DFT results

When the reaction O-H* + Ru(tmm)(CO)3 → O-Ru(CO)3(tmm·H)* (Ru(tmm)(CO)3 = tricarbonyl(trimethylenemethane)ruthenium) at a full inhibitor layer of acetic acid (bound by AcOH + OH* → C2H3O2* + H2O; 0.7 per nm²) on methylated amorphous SiO2 (a model of SiOCH), with 2.8 Si-CH3 and 1.4 OH per nm² (1.45 nm² cell) is calculated with r2SCAN+rVV10 (remark: one patch of a glass that a learned potential made; the slab may have a lower form), the q_B(reacting O, TS) from Bader charge analysis is -1.44 e, the q_B(reacting H, TS) from Bader charge analysis is 0.50 e, the q_B(reacting Ru, TS) from Bader charge analysis is 0.99 e and the q_B(reacting C, TS) from Bader charge analysis is -0.18 e.

We ran r2SCAN+rVV10 on the etch step *AlF3 + HCl(g) → *AlF3-Cl + H (on 1 O) (HCl splitting its H-Cl bond) on fluorinated α-Al2O3(1-102), with 8.2 terminal F and 8.2 bridging F per nm² (computational cell spanning 1.22 nm² in the surface plane) (remark: the saddle covers only a later part of the step; the surface is metastable, as it has a lower form; charges from the smooth valence density) and found that its Bader charge Q_B (reacting O, TS) is -1.56 e, its Bader charge Q_B (reacting Al, TS) is 2.52 e, its Bader charge Q_B (reacting Cl, TS) is -0.49 e and its Bader charge Q_B (reacting H, TS) is 0.46 e.

When the reaction C6H11* + H2 → C6H12 + H* at a full inhibitor layer of 3-hexyne (bound by hexyne + H* → C6H11*; 2.5 per nm²) on amorphous HfO2 surface with an OH density of 6.7 nm⁻² (cell footprint 1.19 nm²) is calculated with r2SCAN+rVV10 (remark: one patch of a glass that a learned potential made), the q_B(reacting O, TS) from Bader charge analysis is -1.23 e and the q_B(reacting C, TS) from Bader charge analysis is 0.39 e.